Calculated properties

At the r2SCAN+rVV10 level, the band of the symmetric Mo-O stretch of O bonded to Mo (one mode per cell) at the reacting site after the step N-H* + MoO2Cl2 → N-MoO2Cl* + HCl on Si(100)-(2×1) surface made up of H–Si–Si–NH₂ dimers with all NH₂ groups on one side of the row (computational cell 1.2 nm² in area) (remark: not checked against measurements; this method's intensities are noisy on Si and Ge, and weak ones by twofold or more; the product may have lower forms) shows an infrared intensity (per cell, field normal to the surface) of 0.8 km/mol.